{"compound": "orthorhombic (Pca2_1) Hf0.5Zr0.5O2(001) ferroelectric capacitor with Mo(110) electrodes at zero bias", "system": "8 cation planes thick, ordered alloy, bcc Mo strained to fit the film, abrupt single-domain model, polarization counted from cubic fluorite, polarized from bottom to top, with one O vacancy between cation planes 7 and 8 from the bottom, on a site that is threefold in the bulk, one per 79 Å², neutral cell", "method": "r2SCAN+rVV10", "remark": "not checked against measurements", "vacancy formation energy (relative to O2 at 0 K, uncorrected) [eV]": 6.23, "number of electrons that the defect gives the bottom electrode's own atoms (Bader)": 0.02, "number of electrons that the defect gives the top electrode's own atoms (Bader)": -0.01}
{"compound": "shorted parallel-plate capacitor made of (0001)-oriented WZ Al0.67Sc0.33N and (111)-oriented, silicon-terminated NiSi2 electrodes", "system": "8 cation planes thick, ordered alloy with zigzag chains of the rarer cation, fluorite-type NiSi2 strained to fit the film, abrupt single-domain model, polarized from bottom to top, with one N vacancy in the outermost layer at the top interface, one per 83 Å², neutral cell", "method": "r2SCAN+rVV10", "remark": "not checked against measurements; includes a slide or shear of the stack", "vacancy formation energy (relative to N2 at 0 K, uncorrected) [eV]": 3.73}